Calculated properties

Calculations on Li3MgTaO5 (space group P-1) with r²SCAN yield a ρ of 5.45 g/cm³, a decomposition energy (negative if stable) of -5 meV per atom and a cohesion energy of 5.63 eV atom⁻¹. Calculations on TiPd2 (space group I4/mmm) with r²SCAN yield a ρ of 9.48 g/cm³, a decomposition energy (negative if stable) of -11 meV per atom, a cohesion energy of 4.94 eV atom⁻¹ and a N(EF) of 0.65 per eV per atom. With r²SCAN, we obtain for Cd3FeSe4 (space group P-4m2) a magnetization M of 0.00 μ_B/atom. Calculations on Rb2AgBiI6 (space group Fm-3m) with HSE yield a magnetization M of 0.00 μ_B/atom. Calculations on NaSr2Sb (space group Fm-3m) with r2SCAN+rVV10 yield a ρ of 3.92 g/cm³, a decomposition energy (negative if stable) of 222 meV per atom, a cohesion energy of 2.55 eV atom⁻¹ and a N(EF) of 0.31 per eV per atom. With r²SCAN, we obtain for Ac4BiO4Br (space group C2/m) a magnetization M of 0.00 μ_B/atom. With HSE, we obtain for CsPbH3 (space group Pm-3m) a computed smallest direct gap of 0.44 eV. Calculations on Rb5TlO4 (space group Cmc2_1) with r²SCAN yield a formation energy of -1.17 eV atom⁻¹. Calculations on Li3NiCo2O6 (space group C2/m) with r2SCAN+U yield a formation energy of -1.63 eV atom⁻¹. With HSE, we obtain for LiHgMoO4 (space group P-1) a computed smallest direct gap of 3.71 eV. Calculations on guyanaite (chromium oxide hydroxide) (space group Pmn2_1) with HSE yield a computed smallest direct gap of 4.57 eV and a ρ of 4.54 g/cm³. In the lab, CrO(OH) (bracewellite, Pnma) shows a density of 4.47 g/cm³ (single crystal). With DD-r2SCANH, we obtain for Na5VO4(SO4) (space group Pmn2_1) a bandgap difference (lowest direct − fundamental, DD-r2SCANH) of 0.03 eV.